{"formula": "BiFS", "sg": "P3m1", "xc": "rSCAN", "remark": "doubtful: it includes the strain energy of another functional's geometry", "structural energy difference relative to the Pnma form [meV atom⁻¹]": 59.15}
{"formula": "GaIr", "sg": "R-3m", "xc": "PET-MAD-S 1.6 (machine-learned potential)", "structural energy difference relative to the Pnma form [meV atom⁻¹]": -41.07}
{"formula": "CaCd", "sg": "Fd-3m", "xc": "PET-MAD-S 1.6 (machine-learned potential)", "structural energy difference relative to the Pnma form [meV atom⁻¹]": 82.88}
{"formula": "SnBr2", "sg": "P-3m1", "xc": "Hartree-Fock", "remark": "doubtful: it includes the strain energy of another functional's geometry", "structural energy difference relative to the Pnma form [meV atom⁻¹]": 45.95}
{"formula": "CSe2", "sg": "Pna21", "xc": "PET-OMat-S (machine-learned potential)", "remark": "doubtful: it includes the strain energy of another functional's geometry", "structural energy difference relative to the Pnma form [meV atom⁻¹]": 0.19}
{"formula": "AuLa", "sg": "Pm-3m", "xc": "HSE06", "remark": "doubtful: it includes the strain energy of another functional's geometry", "structural energy difference relative to the Pnma form [meV atom⁻¹]": 59.90}
{"formula": "PtSiTi", "sg": "P-62m", "xc": "r²SCAN+rVV10", "structural energy difference relative to the Pnma form [meV atom⁻¹]": 45.46}
{"formula": "ZrGe", "sg": "F-43m", "xc": "SOGGA", "structural energy difference relative to the Pnma form [meV atom⁻¹]": 1307}
{"formula": "PdSiTi", "sg": "P-62m", "xc": "TPSS", "remark": "doubtful: it includes the strain energy of another functional's geometry", "structural energy difference relative to the Pnma form [meV atom⁻¹]": 36.11}
{"formula": "GeNiV", "sg": "P-6m2", "xc": "BEEF-vdW", "remark": "doubtful: it includes the strain energy of another functional's geometry", "structural energy difference relative to the Pnma form [meV atom⁻¹]": 67.81}
{"formula": "SnCl2", "sg": "P-3m1", "xc": "SevenNet-l3i5 (machine-learned potential)", "remark": "doubtful: it includes the strain energy of another functional's geometry", "structural energy difference relative to the Pnma form [meV atom⁻¹]": 19.09}
{"formula": "β-CsI3Pb", "xc": "LDA", "remark": "doubtful: it includes the strain energy of another functional's geometry", "structural energy difference relative to the Pnma form [meV atom⁻¹]": 46.37}
{"formula": "PdSiZr", "sg": "P-62m", "xc": "WC", "remark": "doubtful: it includes the strain energy of another functional's geometry", "structural energy difference relative to the Pnma form [meV atom⁻¹]": 48.83}
{"formula": "ZrMoSi", "sg": "P-62m", "xc": "AM05", "remark": "doubtful: it includes the strain energy of another functional's geometry", "structural energy difference relative to the Pnma form [meV atom⁻¹]": 83.19}
{"formula": "B20-type GeRh", "xc": "r²SCAN+rVV10", "remark": "doubtful: it includes the strain energy of another functional's geometry", "structural energy difference relative to the Pnma form [meV atom⁻¹]": 62.79}
{"formula": "TaCo", "sg": "Immm", "xc": "LDA", "remark": "doubtful: it includes the strain energy of another functional's geometry", "structural energy difference relative to the Pnma form [meV atom⁻¹]": 58.04}
{"formula": "NaO4Ti2", "sg": "Imm2", "xc": "SevenNet-l3i5 (machine-learned potential)", "structural energy difference relative to the Pnma form [meV atom⁻¹]": 61.92}
{"formula": "Cl2Hg", "sg": "P-3m1", "xc": "rev-vdW-DF2", "remark": "doubtful: two programs disagree under rev-vdW-DF2", "structural energy difference relative to the Pnma form [meV atom⁻¹]": 41.62}
{"formula": "SV", "sg": "P63mc", "xc": "optPBE-vdW", "remark": "doubtful: it includes the strain energy of another functional's geometry", "structural energy difference relative to the Pnma form [meV atom⁻¹]": 363.7}
{"formula": "1T-HfSe2", "sg": "P-3m1", "xc": "r²SCANh", "remark": "doubtful: it includes the strain energy of another functional's geometry", "structural energy difference relative to the Pnma form [meV atom⁻¹]": -309.8}
{"formula": "AuSnZr", "sg": "P63/mmc", "xc": "SCAN+rVV10", "remark": "doubtful: it includes the strain energy of another functional's geometry", "structural energy difference relative to the Pnma form [meV atom⁻¹]": 32.81}
{"formula": "PtSiTa", "sg": "F-43m", "xc": "WC", "remark": "doubtful: it includes the strain energy of another functional's geometry", "structural energy difference relative to the Pnma form [meV atom⁻¹]": 415.8}
{"formula": "tetragonal CaO3Ti", "sg": "I4/mcm", "xc": "rigid-ion Morse (force field)", "structural energy difference relative to the Pnma form [meV atom⁻¹]": 10.73}
{"formula": "half-Heusler GePdTi", "xc": "OFR2", "remark": "doubtful: it includes the strain energy of another functional's geometry", "structural energy difference relative to the Pnma form [meV atom⁻¹]": 59.11}